First-principles data

- low-density a-InGaZnO4 (ρ = 5.53 g/cm³), O atom (bonded to 2 Ga and 1 Zn; 2.57 Å from the defect) at interstitial H (charge -1; as H on metal; nearest metals Zn at 1.6 Å, Ga at 2.0 Å, Zn at 3.0 Å, Zn at 3.1 Å and In at 3.2 Å): DFT (r2SCAN) (remark: not checked against measurements; a learned potential made the glass; usually not the lowest form at this charge; without the cell's charged background, about 0.2 eV higher per unit of positive charge; with the core hole its sign may differ) initial-state O 1s binding energy relative to the average for oxygen in the defect-free film -0.10 eV, initial-state contribution to the O 1s binding energy shift, referenced to the same atom with no defect present -0.26 eV